{"compound": "the gas-phase dissociative ionization e⁻ + ReBr → Re + Br⁺ + 2 e⁻", "method": "PBE0-D3(BJ)//ωB97X-D3(BJ)", "remark": "not checked against measurements; includes a large, rough spin-orbit shift; a ground state's spin is unsure", "thermodynamic energy threshold E_thr at 0 K [eV]": 14.64}
{"compound": "gas-phase dissociative electron attachment e⁻ + GeMe3(vinyl) → GeMe2(vinyl) + CH3⁻", "method": "ωB97M-V//ωB97X-D3(BJ)", "remark": "not checked against measurements", "thermodynamic energy threshold E_thr at 0 K [eV]": 3.33}
{"compound": "dissociative electron attachment to gas-phase BClBr₂ yielding BClBr⁻ + Br", "method": "B2GP-PLYP-D3(BJ)//ωB97X-D3(BJ)", "remark": "not checked against measurements", "thermodynamic energy threshold E_thr at 0 K [eV]": 2.83}
{"compound": "ion-pair production in the gas phase (e + TiCl(OH)₂ → TiCl(OH)⁺ + OH⁻ + e)", "method": "ωB97M-V//ωB97X-D3(BJ)", "remark": "not checked against measurements", "thermodynamic energy threshold E_thr at 0 K [eV]": 10.70}
{"compound": "the gas-phase ion-pair formation e⁻ + CCl2Br → CClBr⁺ + Cl⁻ + e⁻", "method": "CCSD(T)//ωB97X-D3(BJ)", "remark": "not checked against measurements", "thermodynamic energy threshold E_thr at 0 K [eV]": 8.31}
{"compound": "gas-phase dissociative ionization e⁻ + GeCl(NMe2) → Ge(NMe2)⁺ + Cl + 2 e⁻", "method": "r2SCAN-D4//ωB97X-D3(BJ)", "remark": "not checked against measurements", "thermodynamic energy threshold E_thr at 0 K [eV]": 10.78}
{"compound": "CrCl₄⁺ + O + 2e⁻ channel in electron ionization of gaseous CrOCl₄", "method": "B2GP-PLYP-D3(BJ)//ωB97X-D3(BJ)", "remark": "not checked against measurements; spin-contaminated", "thermodynamic energy threshold E_thr at 0 K [eV]": 11.93}
{"compound": "the gas-phase ion-pair formation e⁻ + Zr(NH2)2(NMe2)2 → Zr(NH2)2(NMe2)⁺ + NMe2⁻ + e⁻", "method": "r2SCAN-D4//ωB97X-D3(BJ)", "remark": "not checked against measurements", "thermodynamic energy threshold E_thr at 0 K [eV]": 8.59}